{"formula": "monoclinic GaCd₂AgSe₄", "sg": "Pm", "xc": "r²SCAN+rVV10", "average Ag Bader charge [e]": 0.31, "average Cd Bader charge [e]": 0.80, "average Ga Bader charge [e]": 1.07, "average Se Bader charge [e]": -0.75}
{"formula": "monoclinic In₂Au₈Y", "sg": "C2/m", "xc": "r2SCAN", "average Y Bader charge [e]": 1.86, "average Au Bader charge [e]": -0.43, "average In Bader charge [e]": 0.81}
{"formula": "triclinic MnBi₂YO₆", "sg": "P1", "xc": "r²SCAN+U", "average Y Bader charge [e]": 2.22, "average Bi Bader charge [e]": 1.87, "average Mn Bader charge [e]": 1.83, "average O Bader charge [e]": -1.30}
{"formula": "TlSn2SbO8", "sg": "Cmmm", "xc": "r2SCAN", "average Tl Bader charge [e]": 1.75, "average Sn Bader charge [e]": 2.61, "average Sb Bader charge [e]": 3.11, "average O Bader charge [e]": -1.26}
{"formula": "tetragonal Ni₄HfCaSi₄", "sg": "P4/mmm", "xc": "r2SCAN", "average Ca Bader charge [e]": 1.36, "average Hf Bader charge [e]": 1.77, "average Ni Bader charge [e]": -0.64, "average Si Bader charge [e]": -0.14}
{"formula": "Bi4MnS7", "sg": "C2/m", "xc": "r²SCAN+rVV10", "average Bi Bader charge [e]": 1.37, "average Mn Bader charge [e]": 1.28, "average S Bader charge [e]": -0.97}
{"formula": "tetragonal Ca₂SeS", "sg": "P4/mmm", "xc": "r2SCAN", "average Ca Bader charge [e]": 1.51, "average Se Bader charge [e]": -1.49, "average S Bader charge [e]": -1.54}
{"formula": "monoclinic Mn₂V₆Ti", "sg": "C2/m", "xc": "r2SCAN", "average Ti Bader charge [e]": 1.05, "average V Bader charge [e]": 0.21, "average Mn Bader charge [e]": -1.14}
{"formula": "monoclinic Fe₅NiO₈", "sg": "C2/m", "xc": "r²SCAN+U", "average Ni Bader charge [e]": 1.32, "average Fe Bader charge [e]": 1.79, "average O Bader charge [e]": -1.28}
{"formula": "orthorhombic Al₉Pd₂Sr₃", "sg": "Immm", "xc": "r2SCAN", "average Sr Bader charge [e]": 1.28, "average Pd Bader charge [e]": -2.13, "average Al Bader charge [e]": 0.05}
{"formula": "orthorhombic CoLiRbO₃", "sg": "Cmcm", "xc": "r²SCAN+U", "average Rb Bader charge [e]": 0.83, "average Li Bader charge [e]": 0.91, "average Co Bader charge [e]": 1.63, "average O Bader charge [e]": -1.12}
{"formula": "tetragonal Al₃InAg₄Ca₂", "sg": "P-4m2", "xc": "r2SCAN", "average Ca Bader charge [e]": 1.43, "average Ag Bader charge [e]": -1.39, "average In Bader charge [e]": -0.04, "average Al Bader charge [e]": 0.92}
{"formula": "LaNiB3O7", "sg": "Cmme", "xc": "r²SCAN+U", "average La Bader charge [e]": 2.27, "average Ni Bader charge [e]": 1.33, "average B Bader charge [e]": 2.43, "average O Bader charge [e]": -1.55}
{"formula": "NaTiSnCl6", "sg": "C2/c", "xc": "r²SCAN+U+rVV10", "average Na Bader charge [e]": 0.88, "average Ti Bader charge [e]": 1.93, "average Sn Bader charge [e]": 1.41, "average Cl Bader charge [e]": -0.70}
{"formula": "tetragonal Pd₆VY", "sg": "P4/mmm", "xc": "r2SCAN", "average Y Bader charge [e]": 1.72, "average V Bader charge [e]": 1.28, "average Pd Bader charge [e]": -0.50}
{"formula": "orthorhombic ZrZnMgO₄", "sg": "Imma", "xc": "r2SCAN", "average Mg Bader charge [e]": 1.75, "average Zn Bader charge [e]": 1.34, "average Zr Bader charge [e]": 2.63, "average O Bader charge [e]": -1.43}
{"formula": "rhombohedral CaBaS₂", "sg": "R-3m", "xc": "r²SCAN+rVV10", "average Ba Bader charge [e]": 1.44, "average Ca Bader charge [e]": 1.54, "average S Bader charge [e]": -1.49}
{"formula": "Sr6CeO8", "sg": "Fm-3m", "xc": "r2SCAN", "average Sr Bader charge [e]": 1.56, "average Ce Bader charge [e]": 2.22, "average O Bader charge [e]": -1.45}
{"formula": "orthorhombic barium monofluoride (BaF)", "sg": "Fddd", "xc": "r2SCAN", "average Ba Bader charge [e]": 0.90, "average F Bader charge [e]": -0.90}
{"formula": "monoclinic C₆H₁₀N₈S₂", "sg": "C2/c", "xc": "r²SCAN+rVV10", "average C Bader charge [e]": 0.35, "average H Bader charge [e]": 0.10, "average N Bader charge [e]": -0.44, "average S Bader charge [e]": 0.21}
{"formula": "orthorhombic Al₉Ir₃Ba₂", "sg": "Cmcm", "xc": "r2SCAN", "average Ba Bader charge [e]": 1.04, "average Ir Bader charge [e]": -4.36, "average Al Bader charge [e]": 1.22}
{"formula": "CaY2MgAu4", "sg": "R-3m", "xc": "r2SCAN", "average Ca Bader charge [e]": 1.37, "average Y Bader charge [e]": 1.76, "average Mg Bader charge [e]": 1.55, "average Au Bader charge [e]": -1.61}
{"formula": "tetragonal GaGe₂Si", "sg": "I-42d", "xc": "r2SCAN", "average Ga Bader charge [e]": 0.32, "average Ge Bader charge [e]": -0.30, "average Si Bader charge [e]": 0.29}
{"formula": "monoclinic C₁₁H₁₁ClN₂O", "sg": "P2₁", "xc": "r²SCAN+rVV10", "average C Bader charge [e]": 0.23, "average H Bader charge [e]": 0.14, "average O Bader charge [e]": -1.25, "average N Bader charge [e]": -1.28, "average Cl Bader charge [e]": -0.25}
{"formula": "triclinic C₂₁H₁₉P", "sg": "P1", "xc": "r²SCAN+rVV10", "average C Bader charge [e]": -0.12, "average H Bader charge [e]": 0.05, "average P Bader charge [e]": 1.70}
{"formula": "monoclinic Bi₂SeSI₂", "sg": "Pm", "xc": "r²SCAN+rVV10", "average Bi Bader charge [e]": 1.21, "average Se Bader charge [e]": -0.67, "average S Bader charge [e]": -0.84, "average I Bader charge [e]": -0.45}
{"formula": "Cs3Y2ScS6", "sg": "C2/m", "xc": "r²SCAN+rVV10", "average Cs Bader charge [e]": 0.78, "average Y Bader charge [e]": 2.04, "average Sc Bader charge [e]": 1.91, "average S Bader charge [e]": -1.39}
{"formula": "orthorhombic IrCaB", "sg": "Cmce", "xc": "r2SCAN", "average Ca Bader charge [e]": 1.43, "average Ir Bader charge [e]": -1.36, "average B Bader charge [e]": -0.07}
{"formula": "monoclinic Zn₂Au₅", "sg": "C2/c", "xc": "r2SCAN", "average Au Bader charge [e]": -0.27, "average Zn Bader charge [e]": 0.68}
{"formula": "triclinic Al₃Ga₂Ag₂", "sg": "P-1", "xc": "r2SCAN", "average Ag Bader charge [e]": -0.64, "average Ga Bader charge [e]": -0.19, "average Al Bader charge [e]": 0.56}
{"formula": "Sr3BN3", "sg": "P4/mmm", "xc": "r2SCAN", "average Sr Bader charge [e]": 1.44, "average B Bader charge [e]": 2.06, "average N Bader charge [e]": -2.13}
{"formula": "V2Pd8Cu", "sg": "C2/m", "xc": "r2SCAN", "average V Bader charge [e]": 1.23, "average Pd Bader charge [e]": -0.34, "average Cu Bader charge [e]": 0.26}